Computed values

Mg5 Rh6 Ti1 (Cmmm, no. 65) by r2SCAN meta-GGA → per-atom electron population of the occupied Ti(3d) states 2.7, occupied Ti 3d band center relative to the Fermi level -2.54 eV, per-atom electron population of the occupied Rh(4d) states 8.7, occupied Rh 4d band center relative to the Fermi level -2.11 eV